Calculated properties

crystal; space group; case; theory; result
MgMo2O5; Cmcm; (110) surface, ending in 2 O over O; r²SCAN+U; local magnetic moment of the topmost Mo atoms 1.03 Bohr magnetons
RbMgCl3; P63/mmc; (10-10) surface, ending in half a plane of Rb2Cl2 over 2 Cl, from the bulk band edges; HSE06 hybrid DFT; electron affinity 1.0 eV